r2SCAN gives intermetallic CaIrGa (Pnma) a ρ × λ (worst axis) of 25.3 ×10⁻¹⁶ Ω m².

r2SCAN+rVV10 gives BaCaHgBi2 (Cmc21) a Hg–Bi nearest-neighbor distance of 2.94 Å, a Ca–Bi nearest-neighbor distance of 3.22 Å and a Ba–Bi nearest-neighbor distance of 3.52 Å.

r2SCAN gives MoCrPt6 (P4/mmm) a 4d-projected local density of states at the Fermi level per eV per molybdenum atom of 0.85, a 3d-projected local density of states at the Fermi level per eV per chromium atom of 0.87 and a 5d-projected local density of states at the Fermi level per eV per platinum atom of 0.61.

r2SCAN gives intermetallic ZrRh5In2 (I4/mmm) a Drude plasma energy ħΩ_p of 2.71 eV, a root mean square (RMS) electron velocity on the Fermi surface of 2.55 ×10⁵ m/s, a resistivity–mean free path product (ρλ) of 19.7 ×10⁻¹⁶ Ω m², a minimum plasma energy ħω_p of 1.77 eV, an ω_p,max of 3.08 eV and a ρλ product along the best axis of 15.3 ×10⁻¹⁶ Ω m².

r2SCAN predicts that CrMnRuSb (chromium manganese ruthenium antimonide) (F-43m) has an atomic volume of 15 Å³ per atom.

r2SCAN+rVV10 gives Ag2GeBr4 (Fdd2) a hole effective mass along the b axis of 1.7 m0, a hole effective mass along c of 1.9 m0 and a hole effective mass along the a axis of 2.3 m0.

r2SCAN gives intermetallic Y3Pd2 (R-3) a 4d-projected local density of states at the Fermi level per eV per yttrium atom of 1.27 and a 4d-projected local density of states at the Fermi level per eV per palladium atom of 0.13.

r2SCAN+rVV10 predicts that Ta2Te3 (P21/m) has a 5d-projected local density of states at the Fermi level per eV per tantalum atom of 0.54, a 5s-projected local density of states at the Fermi level per eV per tellurium atom of 0.009 and a 5p-projected local density of states at the Fermi level per eV per tellurium atom of 0.12.